m-zirconium dioxide, Zr monovacancy next to an O monovacancy, charge -1, spin 1/2, on the O site with 3 Zr at a mean 2.09 Å, about C1 symmetry, nucleus: Zr with 7 O at 2.05 to 2.27 Å, 4.63 Å from the atom with the most spin
functional: DD-PBE0 on HSE06 geometries
remark: this charge is never the stable one
quadrupole coupling eQVzz/h of ⁹¹Zr: -24.2 MHz
net spin on the atom (in its Voronoi cell): 0.002 electrons